Computed values

Within PBEsol, the (11-20) surface of Sn3Rh2 (P6_3/mmc) (film thickness 8.3 Å) is found to have a surface energy of 1.23 J/m2.
The (10-11) surface of CaMg3 (P63/mmc) (11.8 Å film) was studied in HISS (remark: doubtful: it includes the strain energy of another functional's geometry), where its surface energy equals 0.67 J/m2.
The (100) surface of LaAuGaAl2 (Imm2) (4.3 Å film) was studied in SCAN+rVV10 (remark: doubtful: it includes the strain energy of another functional's geometry), where its surface energy equals 1.43 J/m2.
The (100) surface of Ni2PtFe3 (Pmma) (film thickness 5.5 Å) was studied in BEEF-vdW (remark: doubtful: it includes the strain energy of another functional's geometry), where its surface energy equals 2.20 J/m2.
Within PBEsol, the (11-20) surface of Ca2NH (R-3m) (film thickness 3.5 Å) is found to have a surface energy of 0.99 J/m2.
Within HSE06, the (10-10) surface of Sn2CuNi (P-3m1) (film thickness 13.9 Å) (remark: doubtful: it includes the strain energy of another functional's geometry) is found to have a surface energy of 1.11 J/m2.
Within PBEsol, the (100) surface of LaTaGe (P4/nmm) (4.0 Å film) is found to have a surface energy of 1.64 J/m2.
The (110) surface of Ni4Fe5Mn (P4mm) (film thickness 6.9 Å) was studied in MEAM (force field), where its surface energy equals 2.08 J/m2.
Within LDA, the (11-20) surface of CoRuTa2Si2 (R-3m) (film thickness 7.8 Å) (remark: doubtful: it includes the strain energy of another functional's geometry) is found to have a surface energy of 2.19 J/m2.
The (110) surface of Ge5Te6 (C2/m) (5.8 Å film) was studied in PBEsol, where its surface energy equals 0.25 J/m2.
Within r2SCAN+rVV10, the (110) surface of AlNaFr2Cl6 (Fm-3m) (film thickness 10.9 Å) (remark: doubtful: it includes the strain energy of another functional's geometry) is found to have a surface energy of 0.34 J/m2.
Within HISS, the (10-10) surface of AlAu2Hf (P6_3/mmc) (film thickness 3.8 Å) (remark: doubtful: it includes the strain energy of another functional's geometry) is found to have a surface energy of 1.93 J/m2.
Within r2SCAN, the (110) surface of RhMnHf2 (Fm-3m) (film thickness 6.7 Å) (remark: doubtful: it includes the strain energy of another functional's geometry) is found to have a surface energy of 1.99 J/m2.
The (11-20) surface of AlCoRhRu (P3m1) (film thickness 6.8 Å) was studied in HSE06 (remark: doubtful: it includes the strain energy of another functional's geometry), where its surface energy equals 2.08 J/m2.
The (100) surface of CaSn4Se6 (Cmm2) (8.7 Å film) was studied in HSE06 (remark: doubtful: it includes the strain energy of another functional's geometry), where its surface energy equals 0.20 J/m2.
The (010) surface of Ti5TaN6 (C2/m) (9.0 Å film) was studied in vdW-DF-cx (remark: doubtful: it includes the strain energy of another functional's geometry), where its surface energy equals 3.08 J/m2.
The (11-20) surface of Pt3Sc2Mg2 (R-3m) (film thickness 9.1 Å) was studied in SevenNet-0 (machine-learned potential), where its surface energy equals 1.07 J/m2.
Within LAK, the (010) surface of Bi2AgS3Cl (P2_1/m) (film thickness 9.9 Å) (remark: doubtful: it includes the strain energy of another functional's geometry) is found to have a surface energy of 0.44 J/m2.
The (10-10) surface of Zr2HfC3 (P-3m1) (film thickness 8.5 Å) was studied in r2SCAN, where its surface energy equals 3.95 J/m2.
The (100) surface of CuAuSrGe2 (I-4m2) (film thickness 6.5 Å) was studied in HSEsol (remark: doubtful: it includes the strain energy of another functional's geometry), where its surface energy equals 1.05 J/m2.
Within r2SCAN+SOC, the (101) surface of Rh5Ti4Sc (P4/mmm) (film thickness 11.7 Å) (remark: doubtful: it includes the strain energy of another functional's geometry) is found to have a surface energy of 2.18 J/m2.
Within PET-OMat-S (machine-learned potential), the (100) surface of ScTaGa (P4/nmm) (9.7 Å film) is found to have a surface energy of 1.82 J/m2.
The (100) surface of ZnRh2Ta (I4/mmm) (film thickness 10.2 Å) was studied in PBEsol, where its surface energy equals 2.64 J/m2.
The (110) surface of Ag5ZrMg4 (P4/mmm) (film thickness 6.8 Å) was studied in HSE06 (remark: doubtful: it includes the strain energy of another functional's geometry), where its surface energy equals 1.00 J/m2.